First-principles data

tetragonal Ti4MoFe3 in P4/mmm, 57Fe Mössbauer spectrum / DFT (r2SCAN) / mean isomer shift δ (vs. α-Fe) -0.25 mm/s
triclinic C36H20Fe4O12P2S2 in P-1, 57Fe Mössbauer spectrum / r2SCAN+rVV10 / mean isomer shift δ (vs. α-Fe) -0.21 mm/s
triclinic RbCaFe2I8 in P1, 57Fe Mössbauer spectrum / r2SCAN+rVV10 / mean isomer shift δ (vs. α-Fe) 0.51 mm/s